Calculated properties

1. H-terminated Si(110) (one H per surface Si atom), etch step (*Si)(*SiH)2SiI + I2(g) → (*Si)(*SiH)SiI2 + *SiHI (I2 breaking the Si-Si chain bond), cell area 1.25 nm²: transition-state theory on r2SCAN+rVV10 (remark: this method missed its lab check on barriers; a lower path may exist) log base 10 of the number of barrier crossings per second per open site from the gas at 25 °C and 1 Torr -34.9, log base 10 of the number of barrier crossings per second per open site from the gas at 250 °C and 1 Torr -19.4, log base 10 of the number of barrier crossings per second per open site from the gas at 600 °C and 1 Torr -11.1, decadic logarithm of the barrier-crossing rate constant in s⁻¹ from the adsorbed state at 25 °C -30.7, decadic logarithm of the barrier-crossing rate constant in s⁻¹ from the adsorbed state at 250 °C -12.5, decadic logarithm of the barrier-crossing rate constant in s⁻¹ from the adsorbed state at 600 °C -2.8
2. H-terminated Ge(111) (one H per surface Ge atom), etch step (*Ge)3GeCl + Cl2(g) → (*Ge)2GeCl2 + *GeCl (Cl2 breaking the Ge-Ge back bond), cell area 1.25 nm²: transition-state theory on HSE06-D3(BJ)//r2SCAN+rVV10 (remark: r2SCAN+rVV10 missed its lab check on barriers; a lower path may exist) log base 10 of the number of barrier crossings per second per open site from the gas at 25 °C and 1 Torr -10.5, log base 10 of the number of barrier crossings per second per open site from the gas at 250 °C and 1 Torr -4.8, log base 10 of the number of barrier crossings per second per open site from the gas at 600 °C and 1 Torr -1.7, decadic logarithm of the barrier-crossing rate constant in s⁻¹ from the adsorbed state at 25 °C -4.7, decadic logarithm of the barrier-crossing rate constant in s⁻¹ from the adsorbed state at 250 °C 2.6, decadic logarithm of the barrier-crossing rate constant in s⁻¹ from the adsorbed state at 600 °C 6.4
3. non-crystalline SiO$_{2}$ bearing 4.1 surface OH groups per nm², reaction (O)2Si(OEt)2* + H2O → (O)2Si(OH)(OEt)* + EtOH (co-reactant's ligand exchange; following O-H* + Si(OEt)4 → O-Si(OEt)3* + EtOH and then O-H* + O-Si(OEt)3* → (O)2Si(OEt)2* + EtOH; the grafted Si is bonded to two O of the surface), cell area 1.45 nm²: transition-state theory on r2SCAN+rVV10 (remark: this method missed its lab check on barriers; one patch of a glass that a learned potential made) decadic logarithm of the rate of passage over the barrier (s⁻¹ per empty site) starting from gas at 1 Torr and 100 °C -7.2, decadic logarithm of the rate of passage over the barrier (s⁻¹ per empty site) starting from gas at 1 Torr and 200 °C -5.6, decadic logarithm of the rate of passage over the barrier (s⁻¹ per empty site) starting from gas at 1 Torr and 300 °C -4.5, decadic logarithm of the rate of passage over the barrier (s⁻¹ per empty site) starting from gas at 1 Torr and 400 °C -3.7, decadic logarithm of the unimolecular rate constant (s⁻¹) for reaction of the adsorbed complex at 100 °C -3.3, decadic logarithm of the unimolecular rate constant (s⁻¹) for reaction of the adsorbed complex at 200 °C -0.5
4. 4H-SiC(0001):H, reaction SiH4(g) + H* → SiH3* + H2(g) (exchange with a surface group; the molecule's Si atom gives one of its own H atoms to the leaving group, and takes the surface's) at a surface Si atom, 0.98 nm² supercell: transition-state theory on ωB97M-V//r2SCAN+rVV10 (remark: not checked against measurements) decadic logarithm of the rate per available site in 1/s, from the gas phase over the barrier, at 1 Torr and 1100 °C -2.1, decadic logarithm of the rate per available site in 1/s, from the gas phase over the barrier, at 1 Torr and 1350 °C -0.6, decadic logarithm of the rate per available site in 1/s, from the gas phase over the barrier, at 1 Torr and 1600 °C 0.4
5. clean GaAs(110) (ε$_{∥}$ = −1.5%), reaction PH3(g) → PH2* + H* (dissociative adsorption; PH2 goes to the Ga atom and H to the As atom) at two bonded surface atoms (bare Ga and bare As), 1.31 nm² supercell: transition-state theory on HSE06-D3(BJ)//r2SCAN+rVV10 (remark: r2SCAN+rVV10 missed its lab check on barriers) decadic logarithm of the rate per available site in 1/s, from the gas phase over the barrier, at 1 Torr and 400 °C -1.6, decadic logarithm of the rate per available site in 1/s, from the gas phase over the barrier, at 1 Torr and 550 °C -0.8, decadic logarithm of the rate per available site in 1/s, from the gas phase over the barrier, at 1 Torr and 700 °C -0.2, log k (base 10, s⁻¹) referenced to the adsorbed state, T = 400 °C 2.0, log k (base 10, s⁻¹) referenced to the adsorbed state, T = 550 °C 3.9, log k (base 10, s⁻¹) referenced to the adsorbed state, T = 700 °C 5.3
6. (2×1) Si$_{0.5}$Ge$_{0.5}$(100) with one hydrogen atom chemisorbed on each atom of the surface dimers, etch step Cl2(g) → Cl (on a further Si) + Cl (on the site's neighbour Si), with the surface's Si-Si parted, and Si-H formed (the first reaction of Cl2 near the Si-Si back bond of (*GeH)(*Si)2SiH), near the site: one Si that starts bonded to Si at 2.35, Ge at 2.38, Ge at 2.40 and Ge at 2.41 Å, 1.22 nm² cell: transition-state theory on r2SCAN+rVV10 (remark: this method missed its lab check on barriers; another bond may react more easily; one random arrangement of the alloy; the path was followed in a higher electronic state) log base 10 of the number of barrier crossings per second per open site from the gas at 25 °C and 1 Torr 4.3, log base 10 of the number of barrier crossings per second per open site from the gas at 250 °C and 1 Torr 3.8, log base 10 of the number of barrier crossings per second per open site from the gas at 600 °C and 1 Torr 3.6, decadic logarithm of the barrier-crossing rate constant in s⁻¹ from the adsorbed state at 25 °C 9.3, decadic logarithm of the barrier-crossing rate constant in s⁻¹ from the adsorbed state at 250 °C 10.8, decadic logarithm of the barrier-crossing rate constant in s⁻¹ from the adsorbed state at 600 °C 11.5
7. hydroxylated α-Al2O3(0001), with 15.3 bridging OH per nm², reaction O-Co(C5H5)* + H2O → O-Co(OH)* + CpH (co-reactant's ligand exchange; following O-H* + CoCp2 → O-Co(C5H5)* + CpH; the grafted Co is bonded to one O and two OH of the surface), 1.37 nm² cell: transition-state theory on ωB97M-V//r2SCAN+rVV10 (remark: r2SCAN+rVV10 missed its lab check on barriers; a higher saddle may lie on the way; the products lie above the transition state; the reference surface isn't in its lowest form; the reference surface relaxed to a lower form; the surface rearranged as it relaxed) decadic logarithm of the rate per available site in 1/s, from the gas phase over the barrier, at 1 Torr and 100 °C -7.3, decadic logarithm of the rate per available site in 1/s, from the gas phase over the barrier, at 1 Torr and 200 °C -5.4, decadic logarithm of the rate per available site in 1/s, from the gas phase over the barrier, at 1 Torr and 300 °C -4.1, decadic logarithm of the rate per available site in 1/s, from the gas phase over the barrier, at 1 Torr and 400 °C -3.1, log k (base 10, s⁻¹) referenced to the adsorbed state, T = 100 °C -4.7, log k (base 10, s⁻¹) referenced to the adsorbed state, T = 200 °C -1.1
8. β-Si$_{3}$N$_{4}$(0001) with 6.0 Si-H and 6.0 NH per nm², etch step (*N)2(*NH)SiH + HCl(g) → (*N)(*NH)SiHCl + *NH (HCl breaking the Si-N back bond (to *N)), cell area 1.50 nm²: transition-state theory on r2SCAN+rVV10 (remark: this method missed its lab check on barriers) log base 10 of the number of barrier crossings per second per open site from the gas at 25 °C and 1 Torr -15.3, log base 10 of the number of barrier crossings per second per open site from the gas at 250 °C and 1 Torr -7.7, log base 10 of the number of barrier crossings per second per open site from the gas at 600 °C and 1 Torr -3.6, decadic logarithm of the barrier-crossing rate constant in s⁻¹ from the adsorbed state at 25 °C -10.9, decadic logarithm of the barrier-crossing rate constant in s⁻¹ from the adsorbed state at 250 °C -1.1, decadic logarithm of the barrier-crossing rate constant in s⁻¹ from the adsorbed state at 600 °C 4.1